Computed values

Within PET-MAD-S 1.6 (machine-learned potential), the (0001) surface of Li2ZnSi (P63/mmc) (8.1 Å film) is found to have a surface energy σ of 0.42 J m⁻². Au2Ti (I4/mmm) was studied in HISS, where its calculated electronic band gap equals 0.00 eV. Within OFR2, the neutral point defect Va_Ba in AlB2-type Ga2Ba (P6/mmm) (in the barium-rich limit, using a cell of 24 atoms) (remark: doubtful: it includes the strain energy of another functional's geometry) is found to have an E_f of 3.30 eV. Ni9TaSi2 (P4/mmm) was studied in GGA-PBEsol, where its average DOS within approximately ±0.4 eV of the Fermi level equals 0.462 states/eV per atom.